rev-vdW-DF2//r²SCAN+rVV10 predicts that the reaction HfCl4 → HfCl3* + Cl* (opening one of the surface's Si-O bonds) on chlorine-functionalized SiO2(101) in the α-cristobalite phase with 4.9 Cl per nm² (cell footprint 1.63 nm²) (remark: r2SCAN+rVV10 missed its lab check on barriers) has an activation barrier (from the adsorbed state) of 2.44 eV and a transition-state energy (relative to the separated reactants) of 2.16 eV.

HSE06-D3(BJ)//r²SCAN+rVV10 predicts that the reaction Ge2H5* → GeH* + GeH4(g) (elimination from an adsorbed fragment; the group's GeH3 leaves with one of its own H atoms) at the two atoms of one dimer (Si-Ge2H5 and Si-H) on otherwise hydrogen-covered silicon (001)-(2×1) surface (cell cross-section 2.36 nm² parallel to the surface) (remark: not checked against measurements; the saddle covers only part of the step) has an activation barrier (from the start of the path) of 1.55 eV, a reverse barrier (from an intermediate) of 0.14 eV and an overall barrier (largest rise from any state to a later one, desorption included) of 1.79 eV.

ωB97M-V//r²SCAN+rVV10 gives the etch step *HfF4 + HF(g) → *HfF4-F + H (on 1 O) (HF splitting its H-F bond) on non-crystalline HfO2 with 6.7 F atoms per square nanometre (initial bond lengths at one Hf site: Hf–O 1.96, 2.03, 2.03 Å, Hf–F 2.16, 2.18, 2.25, 2.43 Å, cell area 1.19 nm²) (remark: not checked against measurements; a barrierless path may exist; a higher saddle may lie on the way; one patch of a glass that a learned potential made; one site of one small amorphous model; the saddle covers only a later part of the step; the surface is metastable, as it has a lower form) an activation barrier (from the adsorbed state) of 0.26 eV and a transition-state energy (relative to the separated reactants) of -0.77 eV.

optB88-vdW//r²SCAN+rVV10 predicts that the reaction iPrOH → OiPr* + H* (by O-H scission; iPrOH = isopropanol) on amorphous Al2O3 with 7.2 OH/nm² (cell footprint 1.11 nm²) (remark: r2SCAN+rVV10 missed its lab check on barriers; one patch of a glass that a learned potential made; the slab has a lower form) has an activation barrier (from the adsorbed state) of 0.58 eV and a transition-state energy (relative to the separated reactants) of -0.69 eV.

HSE06-D3(BJ)//r²SCAN+rVV10 predicts that the reaction SiCl2(g) + H* → SiHCl2* (insertion in a surface bond) at a surface Si atom on 4H-polytype SiC(11-20) covered by H (cell cross-section 1.07 nm² parallel to the surface) (remark: not checked against measurements) has an activation barrier (from the adsorbed state) of 0.80 eV, a transition-state energy (relative to the separated reactants) of 0.04 eV, a reverse barrier of 1.87 eV and an overall barrier (largest rise from any state to a later one) of 0.80 eV.

HSE06-D3(BJ)//r²SCAN+rVV10 gives the etch step (*Ge)(*GeH)(*Si)SiH + HCl(g) → (*Ge)(*GeH)(*Si)SiCl + H2(g) (HCl replacing H) on 2×1-reconstructed Si0.5Ge0.5(100) surface, one H per dimer atom (starting geometry around one Si atom: bonds of 1.49 Å (Si-H), 2.36 Å (Si-Si), 2.40 and 2.45 Å (Si-Ge), in a cell of 1.22 nm²) (remark: r2SCAN+rVV10 missed its lab check on barriers; one random arrangement of the alloy) an activation barrier (from the adsorbed state) of 1.25 eV, a transition-state energy (relative to the separated reactants) of 1.03 eV, a reverse barrier (from the adsorbed products) of 1.92 eV and an overall barrier (largest rise from any state to a later one, desorption included) of 1.25 eV.

RPBE//r²SCAN+rVV10 gives the etch step *In + *OH + HF(g) → *In-F + H2O(g) (HF turning OH into H2O, with its F going to In; once the site has reacted with 1 HF) on clean a-InGaZnO4 (simulation cell with a 1.16 nm² cross-section parallel to the surface) (remark: not checked against measurements; one patch of a glass that a learned potential made) an activation barrier (from the adsorbed state) of 0.27 eV, a transition-state energy (relative to the separated reactants) of 0.10 eV, a reverse barrier (from the adsorbed products) of 0.19 eV and an overall barrier (largest rise from any state to a later one, desorption included) of 0.27 eV.

rev-vdW-DF2//r²SCAN+rVV10 gives the reaction Ru(EtCp)(dmpd) → C14H19Ru* + H* (by C-H scission; Ru(EtCp)(dmpd) = (2,4-dimethylpentadienyl)(ethylcyclopentadienyl)ruthenium) on bare Cu(111) (0.88 nm² cell) (remark: r2SCAN+rVV10 missed its lab check on barriers; crowded by its periodic images) an activation barrier (from the adsorbed state) of 1.23 eV and a transition-state energy (relative to the separated reactants) of 0.33 eV.

r²SCAN+rVV10 predicts that the etch step ClF3(g) → ClF2 (on 1 Ge) + F (on 1 Ge) (ClF3 breaking its Cl-F bond) on bare Ge(100), with buckled dimers (p(2×2)) (1.28 nm² cell) (remark: not checked against measurements; no saddle was found) has an activation barrier (from the start of the path) of 0.00 eV.

rev-vdW-DF2//r²SCAN+rVV10 gives the reaction SiMe(NMe2)3 → C7H20N3Si* + H* (by C-H scission, on the surface's metal atoms; SiMe(NMe2)3 = tris(dimethylamino)(methyl)silane) on bare (100) face of TiN (cell footprint 1.16 nm²) (remark: r2SCAN+rVV10 missed its lab check on barriers) an activation barrier (from the adsorbed state) of 1.66 eV and a transition-state energy (relative to the separated reactants) of 0.66 eV.

optB88-vdW//r²SCAN+rVV10 predicts that the reaction C3H9Si* + H2 → C3H10Si + H* at a full inhibitor layer of (dimethylamino)trimethylsilane (bound by SiMe3(NMe2) + H* → SiC3H9* + C2H7N; 2.0 per nm²) on (0001) surface of β-Si3N4 with 6.0 OH and 6.0 NH groups per square nanometre (cell footprint 1.50 nm²) (remark: r2SCAN+rVV10 missed its lab check on layers' densities and losses; the slab has a lower form) has an activation barrier (from the adsorbed state) of 2.64 eV, a transition-state energy (relative to the separated reactants) of 2.59 eV, a reaction energy (from the separated reactants to the adsorbed products) of 1.02 eV, a reaction energy (from the separated reactants to the separated products) of 1.60 eV and a desorption energy of the gaseous product of 0.58 eV.

r²SCAN+rVV10 gives the etch step HF(g) → F (on 1 Ti) + H (on 1 O) (HF splitting its H-F bond, starting over Ti and O) on anatase TiO2(001) without adsorbates (simulation cell with a 1.28 nm² cross-section parallel to the surface) (remark: not checked against measurements; no saddle was found) an activation barrier (from the start of the path) of 0.00 eV.